Calculated properties

crystal & symmetry & functional & bulk modulus [GPa] & lab value \\
\hline
rock-salt CaSe & Fm-3m & DFT-PBEsol & 52 & bulk modulus = 52 GPa (298 K, isothermal) \\
half-Heusler LiInGe & F-43m & PET-OMAD-S (machine-learned potential) & 46 & - \\
ZnCd$_3$S$_4$ & P-43m & DFT-PBEsol & 66 & - \\
MgZn$_3$O$_4$ & Pm-3m & DFT-PBEsol & 180 & - \\